DFT results

| Formula | Functional | Remark | Result |
|---|---|---|---|
| amorphous silicon magnesium aluminum oxide (Si$_{0.78}$Mg$_{0.13}$Al$_{0.09}$O$_{1.825}$) | r2SCAN+rVV10 | a learned potential made the glass | mass density 2.448 g/cc; tensile modulus 80.3 GPa; mean cationic coordination number ⟨CN⟩ 4.10; average bond distance 1.693 Å; energy of formation -2.97 eV per atom |
| amorphous Se-Ge (17 at.% Ge, balance Se) | r2SCAN+D3 | a learned potential made the glass | ΔE$_f$ -0.0604 eV per atom |
| amorphous hafnium silicon strontium zirconium oxide (Si/(Hf+Si+Sr+Zr) = 0.27, Sr/(Hf+Si+Sr+Zr) = 0.11, Zr/(Hf+Si+Sr+Zr) = 0.1) | r2SCAN with HSE06's shift | a learned potential made the glass | calculated optical band gap (Tauc) 5.75 eV; refractive index n at λ = 633 nm 1.885 |
| amorphous Al51Si49 oxynitride with 32% N | DFT (r2SCAN) | a learned potential made the glass | zero-frequency dielectric constant 8.45 |
| amorphous AlSiBON (35.5 at.% Al, 5.8 at.% Si, 3.1 at.% B, 27.8 at.% O and 27.8 at.% N) | DFT (r2SCAN) | a learned potential made the glass | zero-frequency dielectric constant 9.38 |
| amorphous Ge-Se-As-S (25 at.% Se, 21 at.% As and 18 at.% S, balance Ge) | r2SCAN+rVV10 | a learned potential made the glass | mass density 4.318 g/cc; tensile modulus 30.6 GPa; CN_avg 2.90; average bond distance 2.403 Å; energy of formation -0.101 eV per atom |
| amorphous lanthanum silicon yttrium oxide (Si/(La+Si+Y) = 0.38, Y/(La+Si+Y) = 0.24) | a learned potential | - | mass density 4.763 g/cc; atomic density 68.99 atoms/nm³; mean cationic coordination number 5.912 |
| amorphous Fe-B-Hf (25 at.% B and 8 at.% Hf, balance Fe) | DFT (r2SCAN) | a learned potential made the glass | mass density 8.292 g/cc; CN_avg 11.9; average bond distance 2.491 Å; energy of formation -0.0414 eV per atom |
| amorphous Ge48Te52 oxide | DFT (r2SCAN) | a learned potential made the glass | zero-frequency dielectric constant 12.6 |
| amorphous tantalum titanium lead oxide (Ta$_{0.81}$Ti$_{0.13}$Pb$_{0.06}$O$_{2.345}$) | r2SCAN with HSE06's shift | a learned potential made the glass | calculated optical band gap (Tauc) 4.34 eV; refractive index n at λ = 633 nm 2.133 |
| amorphous Te-Ge-As (25 at.% Ge and 16 at.% As, balance Te) | hybrid DFT (HSE06) | a learned potential made the glass | calculated gap without tail states 1.35 eV |
| amorphous IGTO (Sn:Ga:In = 55:32:13) | r2SCAN with HSE06's shift | a learned potential made the glass | refractive index n at λ = 633 nm 2.020 |
| amorphous aluminum zirconium lanthanum oxide (Zr/(Al+Zr+La) = 0.35, La/(Al+Zr+La) = 0.17) | DFT (r2SCAN) | a learned potential made the glass | zero-frequency dielectric constant 17.4 |
| amorphous Te-Si-Sb (14 at.% Si and 6 at.% Sb, balance Te) | r2SCAN with HSE06's shift | a learned potential made the glass; this method failed a lab check: Tauc gap, between like materials | calculated optical band gap (Tauc) 0.740 eV |
| amorphous IGZO (In:Ga:Zn = 76:14:10) | r2SCAN+rVV10 | a learned potential made the glass | mass density 6.603 g/cc; tensile modulus 108 GPa; mean cationic coordination number ⟨CN⟩ 5.37; average bond distance 2.115 Å; energy of formation -1.79 eV per atom |
| amorphous Co-Fe-B (20 at.% Fe and 17 at.% B, balance Co) | DFT (r2SCAN) | a learned potential made the glass | mass density 8.177 g/cc; CN_avg 12.3; average bond distance 2.444 Å; energy of formation 0.0262 eV per atom |
| amorphous hafnium scandium oxide (Sc/(Hf+Sc) = 0.5) | r2SCAN with HSE06's shift | a learned potential made the glass | calculated optical band gap (Tauc) 5.49 eV; refractive index n at λ = 633 nm 2.102 |
| amorphous titanium hafnium aluminum oxide (Hf/(Ti+Hf+Al) = 0.37, Al/(Ti+Hf+Al) = 0.13) | DFT (r2SCAN) | a learned potential made the glass | zero-frequency dielectric constant 21.0 |
| amorphous Te-S-Ge (27 at.% S and 13 at.% Ge, balance Te) | r2SCAN with HSE06's shift | a learned potential made the glass; this method failed a lab check: Tauc gap, between like materials | calculated optical band gap (Tauc) 0.735 eV |
| amorphous Ti52Nb24Ge15Ta9 oxide | r2SCAN with HSE06's shift | a learned potential made the glass | calculated optical band gap (Tauc) 4.17 eV; refractive index n at λ = 633 nm 2.217 |
| amorphous hafnium strontium tantalum niobium oxide (Sr/(Hf+Sr+Ta+Nb) = 0.3, Ta/(Hf+Sr+Ta+Nb) = 0.24, Nb/(Hf+Sr+Ta+Nb) = 0.16) | DFT (r2SCAN) | a learned potential made the glass | zero-frequency dielectric constant 15.8 |
| amorphous Ta63La37 oxide | DFT (r2SCAN) | a learned potential made the glass | zero-frequency dielectric constant 22.3 |
| amorphous Al$_3$W$_3$Si$_4$ | DFT (r2SCAN) | a learned potential made the glass | mass density 8.105 g/cc; CN_avg 11.4; average bond distance 2.746 Å; energy of formation 0.0762 eV per atom |
| amorphous titanium tungsten niobium oxide (W/(Ti+W+Nb) = 0.22, Nb/(Ti+W+Nb) = 0.12) | DFT (r2SCAN) | a learned potential made the glass | zero-frequency dielectric constant 23.6 |